r2SCAN run on Ga4InN2Sb3 (R3m) (remark: doubtful: it includes the strain energy of another functional's geometry) finished: E_f = 0.08 eV per atom
PBEsol run on Cd6S3Se2Te (P3m1) (remark: doubtful: it includes the strain energy of another functional's geometry) finished: E_f = -0.53 eV per atom
SevenNet-l3i5 (machine-learned potential) run on ordered SnS0.75Se0.25 (C2/m) finished: E_f = -0.41 eV per atom
PBE run on TiZr2HfO8 (I-42m) finished: E_f = -3.32 eV per atom